Computed values

With DFT-PBEsol, we obtain for InGa₃N₃As in R3m (remark: doubtful) a density of states within about 0.2 eV of the Fermi level of 0.148 states/eV per atom.